Ru in P63/mmc, O migration by the interstitial mechanism, at the highest saddle for diffusion in three dimensions, O next to 3 Ru by r2SCAN -> shortest O-Ru interatomic distance 1.87 angstrom, O offset from the nearest ideal Ru position 1.57 angstrom, jump length λ of the oxygen atom 1.62 angstrom